Simulation summary

crystal, functional, remark, result
chemisorbed oxygen on Pt/Pd(111) capped with one monolayer of Pd (-3% strain), "r²SCAN (our DFT code, free layers: 2, k points: 12, layers: 4, spin orbit: False)", -, O chemisorption energy at 1/4 ML -1.35 eV; adsorption energy E_ads of the O added between 1/4 and 1/2 ML -0.48 eV
H₃Si–F bond insertion by Si(NH₂)(SiH₃), CCSD(T) at the basis limit, -, ΔE‡_ins 41.29 kJ/mol; energy of reaction -165.88 kJ/mol
"O hopping along Si⁰-Si¹⁺-O at a Si(001)/SiO2 interface, model A (entry 16: Si-Si 2.34 Å, Si-O-Si 139°)", "r²SCAN (VASP, on a learned potential's structure, mesh: 4)", -, formation energy E_f relative to the atom in bulk crystalline Si -0.36 eV
"boron migrating along Si⁰-Si¹⁺-O at the interface between (110)-oriented silicon and SiO₂ (structure E with a charge of +1, entry no. 47, 2.34 Å Si-Si bond, 145° Si-O-Si angle)", "r²SCAN (VASP, relaxed, repeats: 2x1x1)", -, "formation energy (references: atom in bulk crystalline Si, host with the same charge) 2.25 eV"
SiF₂ insertion step at the H₃Si–OH bond, "CCSD(T) (Psi4, basis: cc-pV(T+d)Z)", -, ΔE‡_ins 31.27 kJ/mol
Σ5(210) molybdenum grain boundary with the atoms at its most open and most crowded sites removed, "LDA (VASP, on a learned potential's structure)", -, E_seg per defect -2.19 eV; interfacial energy of the grain boundary 3.17 J/m^2
Σ3(112) CSL boundary in W hosting nitrogen in interstitial void no. 1, "r²SCAN (our DFT code, on a learned potential's structure, mesh ang: 32)", -, E_seg per defect -1.85 eV; interfacial energy of the grain boundary -1.54 J/m^2
"oxygen on a monolayer of Ru on Re(0001), after 3 L of O2 at 350 K", kinetic Monte Carlo on the mean of r²SCAN and BEEF-vdW, a saddle wasn't confirmed, coverage of adsorbed oxygen 0.30 ML